Computed values

r2SCAN+rVV10 predicts that C19H16N2O4 (P1) has a band-gap shift per unit pressure of -110 meV/GPa, a theoretical hydrostatic deformation potential of the gap (dE_g/dlnV) of 1.45 eV, a theoretical logarithmic volume derivative of the minimum direct bandgap of 0.21 eV and a B of 13.3 GPa.
r2SCAN+U gives Na3Ni2RuO6 (C2/m) a band-gap shift per unit pressure of -10.6 meV/GPa, a theoretical hydrostatic deformation potential of the gap (dE_g/dlnV) of 1.28 eV, a theoretical logarithmic volume derivative of the minimum direct bandgap of 1.06 eV, a logarithmic volume derivative of the magnetic moment of 0.21 and a B of 121 GPa.
r2SCAN+rVV10 predicts that LaGaTe2 (R-3m) has a band-gap shift per unit pressure of -192 meV/GPa, a theoretical hydrostatic deformation potential of the gap (dE_g/dlnV) of 6.20 eV, a theoretical logarithmic volume derivative of the minimum direct bandgap of 3.62 eV and a B of 32.3 GPa.
r2SCAN+U predicts that cubic perovskite NiAgF3 has a band-gap shift per unit pressure of -3.5 meV/GPa, a theoretical hydrostatic deformation potential of the gap (dE_g/dlnV) of 0.36 eV, a theoretical logarithmic volume derivative of the minimum direct bandgap of 1.63 eV, a logarithmic volume derivative of the magnetic moment of 0.06 and a B of 103 GPa.
r²SCAN predicts that CsTeF5 (#62) has a band-gap shift per unit pressure of -48.7 meV/GPa, a theoretical hydrostatic deformation potential of the gap (dE_g/dlnV) of 0.60 eV, a theoretical logarithmic volume derivative of the minimum direct bandgap of 0.60 eV and a B of 12.3 GPa.
r2SCAN+rVV10 predicts that Sr2P3 (#14) has a band-gap shift per unit pressure of 2.9 meV/GPa, a theoretical hydrostatic deformation potential of the gap (dE_g/dlnV) of -0.14 eV, a theoretical logarithmic volume derivative of the minimum direct bandgap of -0.06 eV and a B of 46.8 GPa.
r²SCAN gives stillwellite-type PrGeBO5 (#144) (remark: 4f levels left out) a band-gap shift per unit pressure of 27.5 meV/GPa, a theoretical hydrostatic deformation potential of the gap (dE_g/dlnV) of -4.05 eV, a theoretical logarithmic volume derivative of the minimum direct bandgap of -3.91 eV and a B of 147 GPa.
r2SCAN+rVV10 predicts that W3MoTe6Se2 (P3m1) has a band-gap shift per unit pressure of 33.3 meV/GPa, a theoretical hydrostatic deformation potential of the gap (dE_g/dlnV) of -1.16 eV, a theoretical logarithmic volume derivative of the minimum direct bandgap of -1.16 eV and a B of 34.9 GPa.
r²SCAN gives TlNO3-III a band-gap shift per unit pressure of -19.8 meV/GPa, a theoretical hydrostatic deformation potential of the gap (dE_g/dlnV) of 0.57 eV, a theoretical logarithmic volume derivative of the minimum direct bandgap of 0.53 eV and a B of 28.5 GPa. In the lab, it shows a bulk modulus of 23.5 GPa.
r2SCAN+rVV10 gives Sn2SiSe4 (P21/m) a band-gap shift per unit pressure of -175 meV/GPa, a theoretical hydrostatic deformation potential of the gap (dE_g/dlnV) of 3.64 eV, a theoretical logarithmic volume derivative of the minimum direct bandgap of 0.49 eV and a B of 20.8 GPa.
r2SCAN+rVV10 predicts that C20H14CdO10 (#2) has a band-gap shift per unit pressure of -50.2 meV/GPa, a theoretical hydrostatic deformation potential of the gap (dE_g/dlnV) of 0.91 eV, a theoretical logarithmic volume derivative of the minimum direct bandgap of 0.86 eV and a B of 18.1 GPa.
r²SCAN gives SnGaInO5 (#10) a band-gap shift per unit pressure of 51.0 meV/GPa, a theoretical hydrostatic deformation potential of the gap (dE_g/dlnV) of -7.70 eV, a theoretical logarithmic volume derivative of the minimum direct bandgap of -7.70 eV and a B of 151 GPa.
r²SCAN gives Cs2LiLaB2O6 (#57) a band-gap shift per unit pressure of 87.9 meV/GPa, a theoretical hydrostatic deformation potential of the gap (dE_g/dlnV) of -4.85 eV, a theoretical logarithmic volume derivative of the minimum direct bandgap of -4.85 eV and a B of 55.1 GPa.
r2SCAN+rVV10 gives In2ZnTeSe3 (#1) a band-gap shift per unit pressure of 23.9 meV/GPa, a theoretical hydrostatic deformation potential of the gap (dE_g/dlnV) of -0.86 eV, a theoretical logarithmic volume derivative of the minimum direct bandgap of -0.86 eV and a B of 36.0 GPa.
r2SCAN+U gives Ni2ZnO4 (#88) a band-gap shift per unit pressure of 4.2 meV/GPa, a theoretical hydrostatic deformation potential of the gap (dE_g/dlnV) of -0.80 eV, a theoretical logarithmic volume derivative of the minimum direct bandgap of -1.53 eV, a logarithmic volume derivative of the magnetic moment of 1.18 and a B of 190 GPa.
r²SCAN gives Al2Rb3H9 (#194) a band-gap shift per unit pressure of 100 meV/GPa, a theoretical hydrostatic deformation potential of the gap (dE_g/dlnV) of -1.73 eV, a theoretical logarithmic volume derivative of the minimum direct bandgap of -2.13 eV and a B of 17.2 GPa.
r2SCAN+rVV10 predicts that Pt2TiS6 (C2/m) has a band-gap shift per unit pressure of -72.0 meV/GPa, a theoretical hydrostatic deformation potential of the gap (dE_g/dlnV) of 2.32 eV, a theoretical logarithmic volume derivative of the minimum direct bandgap of 2.32 eV and a B of 32.2 GPa.
r²SCAN predicts that MnScAsO (#129) has a band-gap shift per unit pressure of 0.8 meV/GPa, a theoretical hydrostatic deformation potential of the gap (dE_g/dlnV) of -0.07 eV, a theoretical logarithmic volume derivative of the minimum direct bandgap of 0.18 eV, a logarithmic volume derivative of the magnetic moment of 0.50 and a B of 83.7 GPa.
r2SCAN+U predicts that TiK3F6 (#2) has a band-gap shift per unit pressure of -11.3 meV/GPa, a theoretical hydrostatic deformation potential of the gap (dE_g/dlnV) of 0.40 eV, a theoretical logarithmic volume derivative of the minimum direct bandgap of 0.26 eV, a logarithmic volume derivative of the magnetic moment of 0.19 and a B of 35.3 GPa.
r²SCAN predicts that AuAg2PS4 (#42) has a band-gap shift per unit pressure of 41.1 meV/GPa, a theoretical hydrostatic deformation potential of the gap (dE_g/dlnV) of -1.84 eV, a theoretical logarithmic volume derivative of the minimum direct bandgap of -0.59 eV and a B of 44.8 GPa.
r²SCAN gives ordered Sr0.875Ca0.125TiO3 (#221) a band-gap shift per unit pressure of 11.9 meV/GPa, a theoretical hydrostatic deformation potential of the gap (dE_g/dlnV) of -2.26 eV and a B of 190 GPa.
r²SCAN predicts that TiGe2O6 (#15) has a band-gap shift per unit pressure of 16.4 meV/GPa, a theoretical hydrostatic deformation potential of the gap (dE_g/dlnV) of -1.56 eV, a theoretical logarithmic volume derivative of the minimum direct bandgap of -2.03 eV and a B of 95.5 GPa.
r²SCAN gives RhLaO3 (#63) a band-gap shift per unit pressure of 4.2 meV/GPa, a theoretical hydrostatic deformation potential of the gap (dE_g/dlnV) of -0.81 eV, a theoretical logarithmic volume derivative of the minimum direct bandgap of -0.84 eV and a B of 191 GPa.
r²SCAN predicts that MgAg6F8 (#148) has a band-gap shift per unit pressure of -2.7 meV/GPa, a theoretical hydrostatic deformation potential of the gap (dE_g/dlnV) of 0.21 eV, a theoretical logarithmic volume derivative of the minimum direct bandgap of 0.52 eV and a B of 78.1 GPa.